Calculations on rhombohedral Ca2PbI6 (space group R-3m) with optB86b-vdW yield a net magnetization of 0.0 μB/atom.